{"formula": "displacement of one H2O from aqueous [Cr(H2O)6]³⁺ by Br⁻ to form [CrBr(H2O)5]²⁺", "xc": "PBE0-D3(BJ)/SMD//B3LYP-D4 with no outer waters", "remark": "the same calculation in ωB97M-V/SMD missed its lab check; the method's mean absolute error on like measurements is 10.0 log units", "base-10 logarithm of the binding constant K at 25 °C": 9.1}
{"formula": "the aqueous equilibrium [Ga(H2PO4)2(H2O)4]⁺ + H2PO4⁻ ⇌ [Ga(H2PO4)3(H2O)3] + H2O", "case": "ligand, in any protonation state: phosphate", "xc": "ωB97M-V/SMD//B3LYP-D4 with 12 explicit outer waters", "remark": "this method missed its lab check; the method's mean absolute error on like measurements is 2.5 log units", "base-10 logarithm of the binding constant K at 25 °C": 0.8, "standard Gibbs energy of reaction (ΔrG°) at 25 °C [kJ/mol]": -4.5}
{"formula": "the aqueous equilibrium [Fe(C2H7NO)(H2O)4]²⁺ + C2H7NO ⇌ [Fe(C2H7NO)2(H2O)2]²⁺ + 2 H2O", "case": "ligand, in any protonation state: ethanolamine", "xc": "ωB97M-V/SMD//B3LYP-D4 with no outer waters", "remark": "this method missed its lab check; the method's mean absolute error on like measurements is 9.3 log units", "base-10 logarithm of the binding constant K at 25 °C": 4.8, "standard Gibbs energy of reaction (ΔrG°) at 25 °C [kJ/mol]": -27.2}
{"formula": "complexation equilibrium [Au(C2H5NO2)(OH)(H2O)2]²⁺ + C2H4NO2⁻ ⇌ [Au(C2H4NO2)2]⁺ + 3 H2O in water", "case": "ligand, in any protonation state: glycinate", "xc": "ωB97M-V/SMD//B3LYP-D4 with 12 explicit outer waters", "remark": "this method missed its lab check; the method's mean absolute error on like measurements is 2.5 log units; a structure keeps a stray imaginary mode", "base-10 logarithm of the binding constant K at 25 °C": 16.1, "standard Gibbs energy of reaction (ΔrG°) at 25 °C [kJ/mol]": -91.9}
{"formula": "reaction [Pt(C2H3N3)(H2O)3]²⁺ + C2H3N3 ⇌ [Pt(C2H3N3)2(H2O)2]²⁺ + H2O in aqueous solution", "case": "ligand, in any protonation state: 1,2,4-triazole", "xc": "ωB97M-V/SMD//B3LYP-D4 with no outer waters", "remark": "this method missed its lab check; the method's mean absolute error on like measurements is 9.3 log units", "base-10 logarithm of the binding constant K at 25 °C": 11.4, "standard Gibbs energy of reaction (ΔrG°) at 25 °C [kJ/mol]": -65.1}
{"formula": "aqueous-phase ligand exchange equilibrium [Rh(H2O)6]³⁺ + NH3 ⇄ [Rh(NH3)(H2O)5]³⁺ + H2O", "xc": "PBE0-D3(BJ)/SMD//B3LYP-D4 with 12 explicit outer waters", "remark": "the same calculation in ωB97M-V/SMD missed its lab check; the method's mean absolute error on like measurements is 3.3 log units", "base-10 logarithm of the binding constant K at 25 °C": 12.9}
{"formula": "stepwise complex formation reaction [Pt(H2O)4]²⁺ + Br⁻ ⇌ [PtBr(H2O)3]⁺ + H2O in aqueous medium", "xc": "PBE0-D3(BJ)/SMD//B3LYP-D4 with no outer waters", "remark": "the same calculation in ωB97M-V/SMD missed its lab check; the method's mean absolute error on like measurements is 10.0 log units", "base-10 logarithm of the binding constant K at 25 °C": 17.2}